formula, symmetry, case, experiment, theory, remark, result
TaMoSe2Te2, P-6m2, "Cl substituting for Te, 1 in 8", -, rev-vdW-DF2, -, D(E) averaged from about 0.4 eV below to about 0.4 eV above EF 0.388 states/eV per atom
InGaSeTe, P3m1, "2D form, 1L nanosheet", -, PBE+D3(BJ), -, directional harmonic mean hole mass ⟨1/mh*⟩⁻¹ 3.062 m_e
SnSi2GeO8, C2, -, -, DFT (r2SCAN), -, atomic volume 15 Å³/atom
MoSSe, -, "Bi_Mo (next to 4 S and 2 Se) in a sheet, dopant: Bi, 8.33%", -, DFT (r2SCAN), -, ionisation energy 5.6 eV
PbI2, -, "Tl_Pb in a sheet, substituted fraction x = 1/12", -, DFT-LDA, -, total magnetization of the cell 1 Bohr magnetons; largest local magnetic moment (spin contribution) 0.165 Bohr magnetons
Li2BiNbO6, R-3, -, -, DFT-LDA, -, calculated Eg^dir 1.887 eV
Zn2SnGeO6, R3, "neutral Sn_Zn (site 2 of 2), 40-atom host supercell", -, DFT (PBE), -, mean radial displacement of the defect's first coordination shell (positive outward) 0.199 angstrom; maximum host-atom displacement 0.207 angstrom
PtCuAl4, R-3m, "Ge substituting for Al (4-fold site), 1 in 16", -, DFT (r2SCAN), -, lattice constant a 4.117 angstrom; c-axis lattice parameter 20.21 angstrom; average nearest-neighbor distance at the 4-coordinate dopant site 2.519 angstrom; ΔV/V (per-atom volumes) 0.032 %
SiGeC2, P-4m2, "As_C (next to 4 Si), substituted fraction x = 1/16", -, DFT-LDA, doubtful: it includes the strain energy of another functional's geometry, substitutional energy 3.0 eV
Sn2S3Se, Cm, "neutral V_Se (site 2 of 2), pure-element reservoirs, 24-atom supercell", -, rev-vdW-DF2, -, defect formation energy 1.3 eV
rhombohedral KNbO3, R3m, "Na_K, substituted fraction x = 1/7", -, DFT (PBEsol), -, lattice constant a 5.645 angstrom; c-axis lattice parameter 6.935 angstrom; average nearest-neighbor distance at the 12-coordinate dopant site 2.819 angstrom; ΔV/V (per-atom volumes) -0.563 %
Se, Pm-3m, -, Se (phase not stated): density 4.79 g/cm³ (one of several solid forms), DFT (PBEsol), -, lattice constant a 2.787 angstrom; crystal density 6.058 g/cm3; avg. NN distance rNN 2.787 angstrom; mean interatomic distance between selenium and its 6 nearest neighbouring atoms 2.787 angstrom